compound & space group & system & method & lattice constant a [Å] & lattice parameter b [Å] & unit-cell parameter c [Å] & ⟨d⟩ from the doped site to its 7 NNs [Å] & atomic volume change ΔΩ/Ω$_0$ [%] \\
\hline
BiO$_4$Pd$_2$ & P-1 & $\mathrm{Sn_{Bi}}$ center, sublattice concentration 1/4 & DFT (r2SCAN) & 5.644 & 6.061 & 6.442 & 2.449 & -1.355 \\